{"formula": "pristine monoclinic HfO2(-111)", "case": "C atom (bonded to H, 2 C and Zr; one of 5 alike) of intact adsorbed ZrCp(NMe2)3, θ = 0.76 nm⁻²", "xc": "PBEsol ΔSCF on r2SCAN+rVV10 geometries", "remark": "its lab check passed, but had no case like this", "EB(C 1s) (adsorbate-free surface E_vac = 0, calibrated to one experimental line) [eV]": 289.83}
{"formula": "(101)-oriented α-cristobalite SiO2 with a single-silanol surface concentration of 4.9 × 10¹⁴ cm⁻²", "case": "C atom (in C2H6OSSb; bonded to 3 H and C) of the adsorbed product of the step O-Sb(OEt)2* + H2S → O-Sb(OEt)(SH)* + EtOH (earlier: Sb(OEt)3 binds at O-H and loses OEt as EtOH), θ = 0.61 nm⁻²", "xc": "r2SCAN ΔSCF on r2SCAN+rVV10 geometries", "remark": "its lab check passed, but had no case like this; the product may have lower forms; less sure, as electrons probably drifted into a level that the hole pulls down", "EB(C 1s) (adsorbate-free surface E_vac = 0, calibrated to one experimental line) [eV]": 290.30}